First-principles data

According to r2SCAN, an O atom (bonded to 2 In and 1 Ga; 3.72 Å from the defect) at an O vacancy (charge 0; the missing O was bonded to 2 In and 1 Zn; nearest metals In at 1.8 Å, In at 1.8 Å, Zn at 2.9 Å, Zn at 3.4 Å and Ga at 3.6 Å) in amorphous-phase InGaZnO4 (remark: such values missed their lab check; a learned potential made the glass) has a ¹⁷O quadrupolar coupling constant C_Q of 4.19 MHz and a quadrupolar asymmetry parameter ηQ of 0.28.